fcc La (Fm-3m): calculated and measured properties

Density
- calculated, DFT (PBE): 6.26 g/cm³
- calculated, r2SCAN+rVV10: 6.48 g/cm³
- calculated, DFT (PBEsol): 6.814 g/cm³
- calculated, r2SCAN meta-GGA: 6.25 g/cm³
- measured: 6.19 g/cm³ (ccp, 298 K)
- measured: 6.166 g/cm³ (fcc)

C12
- calculated, PET-OMat-S (machine-learned potential): 16.71 GPa
- calculated, MACE-MPA-0 (machine-learned potential): 16.38 GPa
- calculated, DFT-LDA: 20.5 GPa
- calculated, PET-OMAD-S (machine-learned potential): 26.46 GPa
- calculated, revTPSS: 20.54 GPa
- calculated, DFT (PBEsol): 18.53 GPa
- calculated, CHGNet 0.3.0 (machine-learned potential): 21.08 GPa
- calculated, optB88-vdW: 23.28 GPa
- calculated, DFT (PBE): 18.49 GPa
- calculated, PET-MAD-S 1.6 (machine-learned potential): 39.33 GPa
- calculated, r2SCAN meta-GGA: 18.3 GPa
- measured: 20.4 GPa (fcc, single crystal, 298 K, metastable fcc phase)

Bulk modulus
- calculated, DFT-LDA: 28.88 GPa
- calculated, PET-OMAD-S (machine-learned potential): 27.81 GPa
- calculated, vdW-DF2: 27.53 GPa
- calculated, WC: 26.98 GPa
- calculated, PET-OMat-S (machine-learned potential): 21.36 GPa
- calculated, r2SCAN+rVV10: 24 GPa
- calculated, MACE-MPA-0 (machine-learned potential): 23.13 GPa
- calculated, r2SCAN meta-GGA: 22.36 GPa
- calculated, DFT (PBE): 25 GPa
- calculated, optB86b-vdW: 25.97 GPa
- calculated, optB88-vdW: 29.05 GPa
- calculated, AM05: 27.85 GPa
- calculated, revTPSS: 27.38 GPa
- calculated, DFT (PBEsol): 26.85 GPa
- measured: 23.1 GPa (fcc)
- measured: 24.8 GPa (fcc)

Poisson's ratio
- calculated, r2SCAN+rVV10: 0.315
- calculated, r2SCAN meta-GGA: 0.299
- calculated, optB88-vdW: 0.276
- calculated, DFT (PBEsol): 0.231
- calculated, DFT (PBE): 0.252
- calculated, DFT-LDA: 0.233
- calculated, MACE-MPA-0 (machine-learned potential): 0.21
- calculated, PET-OMAD-S (machine-learned potential): 0.472
- calculated, PET-OMat-S (machine-learned potential): 0.28
- measured: 0.28 (fcc, polycrystal, derived from measured elastic moduli)

C44
- calculated, PET-OMat-S (machine-learned potential): 15.27 GPa
- calculated, DFT (PBEsol): 22.51 GPa
- calculated, PET-MAD-S 1.6 (machine-learned potential): 9.09 GPa
- calculated, PET-OMAD-S (machine-learned potential): 1.39 GPa
- calculated, revTPSS: 22.08 GPa
- calculated, DFT-LDA: 24.47 GPa
- calculated, r2SCAN meta-GGA: 14.56 GPa
- calculated, CHGNet 0.3.0 (machine-learned potential): 9.96 GPa
- calculated, MACE-MPA-0 (machine-learned potential): 23.14 GPa
- calculated, DFT (PBE): 19.71 GPa
- calculated, optB88-vdW: 22.36 GPa
- measured: 18 GPa (fcc)

C11
- calculated, optB88-vdW: 40.57 GPa
- calculated, r2SCAN meta-GGA: 30.85 GPa
- calculated, revTPSS: 41.06 GPa
- calculated, MACE-MPA-0 (machine-learned potential): 36.63 GPa
- calculated, DFT (PBE): 38.2 GPa
- calculated, PET-OMAD-S (machine-learned potential): 30.5 GPa
- calculated, CHGNet 0.3.0 (machine-learned potential): 17.5 GPa
- calculated, DFT (PBEsol): 42.95 GPa
- calculated, PET-OMat-S (machine-learned potential): 30.43 GPa
- calculated, PET-MAD-S 1.6 (machine-learned potential): 26.05 GPa
- calculated, DFT-LDA: 46.44 GPa
- measured: 34.5 GPa (fcc, single crystal, 298 K, metastable fcc phase)